Simulation summary

Task: estimate the r2SCAN result for orthorhombic Nb$_3$W$_3$Mo$_2$ [Cmm2].
Answer: largest Nb–ligand distance in the first coordination shell 3.334 Å

Task: estimate the r2SCAN result for orthorhombic NbRh$_5$ [Cmmm].
Answer: largest Nb–ligand distance in the first coordination shell 2.736 Å

Q: What does r2SCAN give for triclinic ordered Ta$_{0.25}$Nb$_{0.75}$P$_2$ [P1] (biaxial ε$_∥$ = +3.6%, (001) plane)?
A: The largest Nb–ligand distance in the first coordination shell is 3.413 Å and the lattice strain perpendicular to the (001) planes is -2.490 %.

Task: estimate the HSE06 result for orthorhombic Li$_3$NbS$_2$Se$_2$ [Cmm2] (biaxial ε$_∥$ = -0.8%, (100) plane).
Answer: largest Nb–ligand distance in the first coordination shell 2.390 Å

Task: estimate the r²SCAN+D3(BJ) result for monoclinic NbSn$_2$Se$_6$ [C2/m] (at 1.5 GPa).
Answer: largest Nb–ligand distance in the first coordination shell 2.614 Å and relative volume change -4.302 %

Q: What does r2SCAN give for orthorhombic Ta$_6$W$_5$Nb [Immm] (biaxial ε$_∥$ = -1.5%, (001) plane)?
A: The largest Nb–ligand distance in the first coordination shell is 2.844 Å and the lattice strain perpendicular to the (001) planes is 1.734 %.

Q: What does r2SCAN give for orthorhombic Nb$_5$Ir [Cmmm] (at 4 GPa)?
A: The largest Nb–ligand distance in the first coordination shell is 2.827 Å and the relative volume change is -1.791 %.

Q: What does r2SCAN give for Ti3Nb3Ge4 [Amm2] (+2% biaxial strain in the (001) plane)?
A: The largest Nb–ligand distance in the first coordination shell is 2.756 Å and the lattice strain perpendicular to the (001) planes is -1.368 %.